Pd3 S1 [Cmcm, no. 63], (100) surface, d$_{slab}$ = 11.0 Å
functional: r2SCAN+SOC
remark: doubtful: it includes the strain energy of another functional's geometry
surface formation energy: 1.4 J/m^2

Cl5 Cs4 Tl1 [I4, no. 79], (110) surface, d$_{slab}$ = 15.1 Å
functional: MACE-MPA-0 (machine-learned potential)
surface formation energy: 0.2 J/m^2